compound & case & functional & remark & result \\
\hline
bare Ru(0001) & C atom (bonded to 3 H and C; one of 2 alike) of intact adsorbed 3-hexyne, coverage 0.99 per nm² & PBEsol ΔSCF on r²SCAN+rVV10 geometries & its lab check passed, but had no case like this & C 1s XPS peak position on a Fermi-referenced binding-energy scale calibrated with one measured line 284.34 eV \\
non-crystalline SiO$_{2}$ carrying 4.1 Si-CH$_{3}$ terminations per nm² of surface & C atom (in C5H2F6O2; bonded to H and 2 C) of reacted hexafluoroacetylacetone (enol) (turned into C6H5F6O2 (with CH3 from the slab, on Si)), areal coverage of 0.69 per square nanometer & PBEsol ΔSCF on r²SCAN+rVV10 geometries & its lab check passed, but had no case like this; one small patch, and a learned potential made the glass; other products may be lower & BE(C 1s) relative to E$_{vac}$ of the surface prior to adsorption (single-line experimental calibration) 289.88 eV \\
bare monoclinic HfO2(-111) & C atom (in C4H12NSi; bonded to 3 H and N; one of 2 alike) of reacted SiMe2(NMe2)2 (split into C4H12NSi (on Hf and O) and C2H6N (on Hf)), coverage 0.76 per nm² & r²SCAN ΔSCF on r²SCAN+rVV10 geometries & its lab check passed, but had no case like this; other products may be lower & BE(C 1s) relative to E$_{vac}$ of the surface prior to adsorption (single-line experimental calibration) 291.29 eV \\
Si(100)-(2×1), with one H on each dimer atom & C atom (in C11H21O2; bonded to 2 C and O) of reacted 2,2,6,6-tetramethyl-3,5-heptanedione (enol) (turned into C11H21O2 (with H from the slab, on Si)), coverage 0.42 per nm² & HSE06 ΔSCF on r²SCAN+rVV10 geometries & its lab check passed, but had no case like this; other products may be lower & BE(C 1s) relative to E$_{vac}$ of the surface prior to adsorption (single-line experimental calibration) 290.55 eV \\